At the rev-vdW-DF2 level, Ti in place of one Si atom 0.6 Å below the Si-terminated hexagonal MoSi2(10-11) surface shows a height of Ti above the clean surface's top atoms of -0.24 Å, a displacement of Ti from the lattice site of 0.37 Å, a distance from Ti to the nearest Si of 2.65 Å, a distance from Ti to the nearest Mo of 2.75 Å, a Bader charge of Ti of 1.08 e and a largest displacement of a host atom of 0.09 Å. At the LAK on r²SCAN geometries level, an O atom (bonded to 2 In and 2 Zn at 2.03 to 2.10 Å) in amorphous In-Zn oxide (In:Zn = 2:1) (defect-free, quenched sample 1) (remark: such values missed their lab check; a learned potential made the glass) shows a quadrupole coupling C_Q of ¹⁷O of 2.50 MHz. At the unimolecular rate theory on r²SCAN-D4//PBE0-D3(BJ) level, gaseous NHNH (partial pressure 10 Pa in 100 Pa of N2) (remark: the same calculation in ωB97M-V missed its lab check on main-group rates; faster routes may be missing) shows a log10 of an upper bound on the total one-step unimolecular decomposition rate in s⁻¹ (100 °C) of -23.4, a log10 of an upper bound on the total one-step unimolecular decomposition rate in s⁻¹ (200 °C) of -16.4, a log10 of an upper bound on the total one-step unimolecular decomposition rate in s⁻¹ (300 °C) of -11.8, a log10 of an upper bound on the total one-step unimolecular decomposition rate in s⁻¹ (400 °C) of -8.6 and a temperature at which an upper bound on the total one-step unimolecular decomposition rate reaches 0.01 s⁻¹ of 780 °C. According to HSE06 hybrid DFT, a substitutional magnesium impurity in C (carbon) (space group Fd-3m) (charge 0, spin 1, about C3v symmetry, nucleus: Mg with 12 C at 1.83 to 2.56 Å, part of the defect, 1.86 Å from the atom with the most spin) (remark: the isotropic part lacks core polarization) has a principal ²⁵Mg hyperfine value (smallest in size) of 8.72 MHz, a principal ²⁵Mg hyperfine value (middle in size) of 8.72 MHz and a principal ²⁵Mg hyperfine value (largest in size) of 20.2 MHz. According to r²SCAN+rVV10, one Au atom on free-standing graphene with a hexavacancy (one ring removed) (at its adsorption site) (remark: this method missed its lab check) has a distance from the sheet's mid-plane of 0.00 Å. According to DFT (PBEsol), the band of the bend of NH bonded to two Si (the highest in wavenumber of 4 such; one mode per cell) at the reacting site after the step N-H* + Si(nPr)Cl3 → N-Si(nPr)Cl2* + HCl on β-Si3N4(0001) (NH2: 6.0 nm⁻², NH: 6.0 nm⁻²) (1.5 nm² supercell) (remark: not checked against measurements; the product may have lower forms; rough, from few k-points) has an infrared intensity (per cell, summed over both in-plane directions) of 27 km/mol. According to LAK on r²SCAN geometries, an O atom (bonded to 3 In and 1 Ga at 1.88 to 2.24 Å) in a-InGaZnO (In:Ga:Zn = 4:2:3) (no defects, quench #5) (remark: such values missed their lab check; a learned potential made the glass; the sign means little, as η is near 1) has a quadrupole coupling C_Q of ¹⁷O of 0.84 MHz. According to RPBE ΔSCF on r²SCAN+rVV10 geometries, a C atom (in C2H5Al; bonded to 2 H, C and Al) of reacted AlEt3 (split into C2H5Al (on Co and Si) and 2 × C2H5 (on Si)) on adsorbate-free (111) surface of CoSi2 with Si/Co/Si as its top three atomic layers (0.91 nm⁻² coverage) (remark: not checked against measurements; other products may be lower) has a core-level C 1s binding-energy shift (relative to C bonded to 2 H, C and Al in gaseous AlEt3, after adding the adsorbate-free surface's work function) of -1.00 eV. At the scalar-relativistic ωB97M-V level, a pair of neutral Xe and La atoms in vacuum (spin treatment: unrestricted, state: lowest found) (remark: unlike r2SCAN's) shows a net number of unpaired spins (3.75 Å apart) of 1. According to r2SCAN meta-GGA, aluminum substituting for zinc next to an oxygen self-interstitial in InGaZnO4 (IGZO) (space group P2/m) (Ga and Zn ordered in rows, charge -1, C1 symmetry, atom: the defect's Al, with 5 O as neighbours) (remark: further local modes may be missing) has an on-site force constant (stiffest axis, with all other atoms held) of 28.2 eV/Å², an on-site force constant (middle axis, with all other atoms held) of 25.7 eV/Å² and an on-site force constant (softest axis, with all other atoms held) of 12.6 eV/Å². At the r²SCAN+rVV10 level, the reaction [C6H15O3Si]* + Hf(NEtMe)4 → NEtMe* + [C6H15O3Si]Hf(NEtMe)3* (Hf(NEtMe)4 = tetrakis(ethylmethylamido)hafnium) at a full inhibitor layer of trimethoxy(propyl)silane (bound by Si(nPr)(OMe)3 → SiC6H15O3* + ½ H2; 1.9 per nm²) on bare Ru(0001) surface (1.57 nm² surface unit cell) (remark: not checked against measurements) shows a transition-state energy (relative to the separated reactants) of 1.79 eV, an activation barrier (from the adsorbed state) of 2.70 eV and a reaction energy (from the separated reactants to the adsorbed products) of -0.09 eV. According to ωB97M-V//ωB97X-D3(BJ), the gas-phase dissociation SiMe3(OCH2CF3)⁺ → SiMe2(OCH2CF3)⁺ (rearranged) + CH3 (remark: not checked against measurements) has a dissociation energy at 0 K of 0.46 eV.